Simulation summary

PBEsol predicts that N in an interstitial position in zinc-blende GeSi (F-43m) (ordered structure, +1 charge state) (remark: rough, as its electronic state depends on the k-points) has a separation between the nitrogen atom and each of its 2 nearest silicon atoms of 1.75 Å and a nearest-neighbor N–Ge distance of 1.88 Å.